Calculated properties

formula  symmetry  case  functional  electronic density of states near the Fermi level (within about 0.2 eV) [states/eV per atom]  mean Fermi speed [10⁵ m/s]  spin polarization ratio near the Fermi energy [%]  largest single-site spin moment (m_max) [Bohr magnetons]
CrAgSeTe  R3m, rhombohedral  under 4 GPa pressure  PBEsol  0.363  3.533  71.46  2.904